At the LAK on r2SCAN geometries level, an O atom (bonded to 1 In and 3 Zn; 3.48 Å from the defect) at interstitial H (charge -1; as a hydroxyl; nearest metals Zn at 2.4 Å, Ga at 2.4 Å, Ga at 2.5 Å, In at 2.7 Å and Zn at 2.7 Å) in InGaZnO4 (amorphous, quench rate = 270 K/ps) (remark: such values missed their lab check; a learned potential made the glass; the structure isn't a minimum in HSE06; it may ionize in a larger cell; metals trap two of the electrons, and in HSE06 such forms are almost never as stable as charge +1; the sign means little, as η is near 1) shows a quadrupole coupling C_Q of ¹⁷O of -0.95 MHz.